baddeleyite-type HfO2, F-Nb pair (F_i–Nb_Hf), minimum-energy configuration at every charge state; HSE06 hybrid DFT (remark: the supercell may bias an open shell's anisotropy; it may have changed its form; not checked against measurements); defect level E(0/-1) − E_v, (001) biaxial strain of +2%: 3.828 eV